First-principles data

Compound & Space group & System & Functional & Electron band mass [mₑ] \\
\hline
ZrNCl & R-3m, no. 166 & -4.5% (0001) biaxial strain, out-of-plane dimension fixed & rev-vdW-DF2 & 0.73 \\
Y3Sc2InN6 & P2/m, no. 10 & -1.5% uniaxial deformation along [100] & PBE & 0.26 \\